DFT results

formula & system & functional & remark & ⟨ε$_{∞}$⟩ \\
\hline
t-phase (P42/nmc) Hf$_{0.5}$Zr$_{0.5}$O$_{2}$ with an uncompensated O-vacancy concentration of 3.12% of O sites & relaxed lattice parameters and positions (zero stress), one Hf$_{16}$Zr$_{16}$O$_{62}$ SQS, no configurational averaging & DFT-LDA & not checked against measurements & 5.99 \\
polar orthorhombic (Pca21) HfO2 with V on 3.12% of the cation sites and N on 1.56% of the anion sites & stress-free, one quasi-random Hf31VO63N cell & r2SCAN+rVV10 & not checked against measurements & 4.84 \\
P21/c ZrO$_{2}$ with 6.25% of the cations replaced by Tb, charge-balanced by O vacancies at 1.56% site concentration & relaxed lattice parameters and positions (zero stress), one Zr$_{30}$Tb$_{2}$O$_{63}$ SQS, no configurational averaging & r2SCAN meta-GGA & not checked against measurements & 4.76 \\
tetragonal (P42/nmc) ZrO$_{2}$:Ba with Ba at a cation-site fraction of 3.12% and compensating V_O at an O-site fraction of 1.56% & 0% biaxial strain relative to the polar phase's (111) plane, lowest-energy orientation for this phase, one Zr$_{31}$BaO$_{63}$ SQS cell & DFT-LDA & not checked against measurements & 5.53 \\
monoclinic (P21/c) Hf0.5Zr0.5O2 with Co on 9.38% of the cation sites and compensating vacancies on 4.69% of the O sites & stress-free, one quasi-random Zr15Hf14Co3O61 cell & r2SCAN+rVV10 & not checked against measurements & 4.69 \\
polar orthorhombic (Pca21) Hf0.25Zr0.75O2 with Gd on 12.5% of the cation sites and compensating vacancies on 3.12% of the O sites & stress-free, one quasi-random Zr21Hf7Gd4O62 cell & HSE06 hybrid DFT & not checked against measurements; the polar phase is strongly distorted; a more distorted form of the stress-free polar phase is lower & 4.49 \\
polar orthorhombic (Pca21) HfO2 with Ba on 6.25% of the cation sites and compensating vacancies on 3.12% of the O sites & stress-free, one quasi-random Hf30Ba2O62 cell & GGA-PBEsol & not checked against measurements & 5.08 \\
tetragonal (P42/nmc) Hf$_{0.5}$Zr$_{0.5}$O$_{2}$:Sc with Sc at a cation-site fraction of 12.5% and compensating V_O at an O-site fraction of 3.12% & relaxed lattice parameters and positions (zero stress), one Hf$_{14}$Zr$_{14}$Sc$_{4}$O$_{62}$ SQS, no configurational averaging & r2SCAN meta-GGA & not checked against measurements; the tetragonal cell is distorted, and is tetragonal only on average & 4.81 \\
P21/c Hf$_{0.5}$Zr$_{0.5}$O$_{2}$ with 9.38% of the cations replaced by Cd, charge-balanced by O vacancies at 4.69% site concentration & relaxed lattice parameters and positions (zero stress), one Zr$_{15}$Hf$_{14}$Cd$_{3}$O$_{61}$ SQS, no configurational averaging & HSE06 hybrid DFT & not checked against measurements & 4.31 \\
tetragonal-phase Hf$_{0.5}$Zr$_{0.5}$O$_{2}$ (P42/nmc) with substitutional nitrogen on 3.12% of the anion sublattice and 1.56% of oxygen sites left empty as compensating vacancies & 0% biaxial strain relative to the polar phase's (001) plane, lowest-energy orientation for this phase, one Hf$_{16}$Zr$_{16}$O$_{61}$N$_{2}$ SQS cell & r2SCAN+rVV10 & not checked against measurements; the tetragonal cell is distorted, and is tetragonal only on average & 4.99 \\
(Y,Ti):HfO$_{2}$, tetragonal P42/nmc, 12.5% Y plus 6.25% Ti cation-site substitution with compensating vacancies on 3.12% of O sites & relaxed lattice parameters and positions (zero stress), one Hf$_{26}$Y$_{4}$Ti$_{2}$O$_{62}$ SQS, no configurational averaging & r2SCAN+rVV10 & not checked against measurements; the tetragonal cell is distorted, and is tetragonal only on average & 4.73 \\
Y/Nb co-substituted ZrO$_{2}$ (monoclinic, P21/c) with cation fractions of 12.5% and 12.5%, respectively & relaxed lattice parameters and positions (zero stress), one Zr$_{24}$Y$_{4}$Nb$_{4}$O$_{64}$ SQS, no configurational averaging & DFT-LDA & not checked against measurements & 5.41 \\
tetragonal (P42/nmc) HfO2 with Ti on 6.25% of the cation sites & clamped to the polar phase's (111) plane at +1% biaxial strain, in its own lowest orientation, one quasi-random Hf30Ti2O64 cell & GGA-PBEsol & not checked against measurements; the tetragonal cell is distorted, and is tetragonal only on average & 5.23 \\
Sc- and V-codoped o-ZrO$_{2}$ (Pca2₁), Sc at 3.12% and V at 3.12% of the cation sublattice & relaxed lattice parameters and positions (zero stress), one Zr$_{30}$ScVO$_{64}$ SQS, no configurational averaging & r2SCAN+rVV10 & not checked against measurements & 5.14 \\
monoclinic (P21/c) HfO2 with Zr on 75% of the cation sites & stress-free, one quasi-random Zr24Hf8O64 cell & r2SCAN meta-GGA & not checked against measurements & 4.78 \\
Ti-doped t-HfO$_{2}$ (P42/nmc, 6.25% Ti on cation sites) & relaxed lattice parameters and positions (zero stress), one Hf$_{30}$Ti$_{2}$O$_{64}$ SQS, no configurational averaging & r2SCAN+rVV10 & not checked against measurements; the tetragonal cell is distorted, and is tetragonal only on average; the cell is held, and may deform if free & 4.82 \\
P21/c ZrO$_{2}$ co-doped with 6.25% Al and 6.25% Ga on the cation sublattice, charge-compensated by vacancies on 3.12% of O sites & relaxed lattice parameters and positions (zero stress), one Zr$_{28}$Al$_{2}$Ga$_{2}$O$_{62}$ SQS, no configurational averaging & DFT-LDA & not checked against measurements & 5.08 \\
m-phase ZrO$_{2}$ (P21/c) with a titanium content of 18.8% of all cations & relaxed lattice parameters and positions (zero stress), one Zr$_{26}$Ti$_{6}$O$_{64}$ SQS, no configurational averaging & HSE06 hybrid DFT & not checked against measurements & 4.70 \\
ZrO$_{2}$ in the tetragonal P42/nmc structure with Ga replacing 6.25% of the cations and F replacing 3.12% of the anions & relaxed lattice parameters and positions (zero stress), one Zr$_{30}$Ga$_{2}$O$_{62}$F$_{2}$ SQS, no configurational averaging & GGA-PBEsol & not checked against measurements & 5.40 \\
P21/c HfO$_{2}$ with 6.25% of the cations replaced by Lu, charge-balanced by O vacancies at 1.56% site concentration & relaxed lattice parameters and positions (zero stress), one Hf$_{30}$Lu$_{2}$O$_{63}$ SQS, no configurational averaging & HSE06 hybrid DFT & not checked against measurements & 4.21 \\
tetragonal (P42/nmc) HfO2 with Nd on 6.25% of the cation sites and compensating vacancies on 1.56% of the O sites & clamped to the polar phase's (111) plane at +2% biaxial strain, in its own lowest orientation, one quasi-random Hf30Nd2O63 cell & DFT-LDA & not checked against measurements; the tetragonal cell is distorted, and is tetragonal only on average & 5.09 \\
monoclinic (P21/c) Hf0.5Zr0.5O2 with Te on 3.12% of the cation sites & stress-free, one quasi-random Zr16Hf15TeO64 cell & HSE06 hybrid DFT & not checked against measurements & 4.44 \\
(Y,Sc):Hf$_{0.5}$Zr$_{0.5}$O$_{2}$, tetragonal P42/nmc, 3.12% Y plus 3.12% Sc cation-site substitution with compensating vacancies on 1.56% of O sites & relaxed lattice parameters and positions (zero stress), one Hf$_{15}$Zr$_{15}$YScO$_{63}$ SQS, no configurational averaging & GGA-PBEsol & not checked against measurements & 5.33 \\
tetragonal (P42/nmc) ZrO2 with Al on 6.25% of the cation sites and V on 6.25% of the cation sites & stress-free, one quasi-random Zr28Al2V2O64 cell & DFT-LDA & not checked against measurements; the tetragonal cell is distorted, and is tetragonal only on average & 5.51 \\
Mg- and Mo-codoped o-ZrO$_{2}$ (Pca2₁), Mg at 3.12% and Mo at 3.12% of the cation sublattice & relaxed lattice parameters and positions (zero stress), one Zr$_{30}$MgMoO$_{64}$ SQS, no configurational averaging & r2SCAN meta-GGA & not checked against measurements & 5.10 \\
polar orthorhombic (Pca21) ZrO2 with Sb on 12.5% of the cation sites and compensating vacancies on 3.12% of the O sites & stress-free, one quasi-random Zr28Sb4O62 cell & HSE06 hybrid DFT & not checked against measurements & 4.82 \\
tetragonal (P42/nmc) Hf0.5Zr0.5O2 with Ge on 6.25% of the cation sites & clamped to the polar phase's (111) plane at -2% biaxial strain, in its own lowest orientation, one quasi-random Hf15Zr15Ge2O64 cell & GGA-PBEsol & not checked against measurements; the tetragonal cell is distorted, and is tetragonal only on average & 5.26 \\
tetragonal (P42/nmc) ZrO$_{2}$:Al with Al at a cation-site fraction of 6.25% and compensating V_O at an O-site fraction of 1.56% & 0% biaxial strain relative to the polar phase's (111) plane, lowest-energy orientation for this phase, one Zr$_{30}$Al$_{2}$O$_{63}$ SQS cell & r2SCAN+rVV10 & not checked against measurements & 4.96 \\
monoclinic (P21/c) HfO2 with N on 6.25% of the anion sites and compensating vacancies on 3.12% of the O sites & stress-free, Hf32O58N4 cell & GGA-PBEsol & not checked against measurements & 5.10 \\
m-phase Hf$_{0.5}$Zr$_{0.5}$O$_{2}$ (P21/c) with a tin content of 12.5% of all cations & relaxed lattice parameters and positions (zero stress), one Hf$_{14}$Zr$_{14}$Sn$_{4}$O$_{64}$ SQS, no configurational averaging & r2SCAN meta-GGA & not checked against measurements & 4.66 \\
ZrO$_{2}$ (polar orthorhombic Pca2₁) doped with Zn on 9.38% of the cation sublattice and charge-balanced by vacancies on 4.69% of O sites & relaxed lattice parameters and positions (zero stress), one Zr$_{29}$Zn$_{3}$O$_{61}$ SQS, no configurational averaging & r2SCAN meta-GGA & not checked against measurements & 4.89 \\
ZrO$_{2}$ (polar orthorhombic Pca2₁) doped with Er on 6.25% of the cation sublattice and charge-balanced by vacancies on 1.56% of O sites & relaxed lattice parameters and positions (zero stress), one Zr$_{30}$Er$_{2}$O$_{63}$ SQS, no configurational averaging & r2SCAN meta-GGA & not checked against measurements & 4.95 \\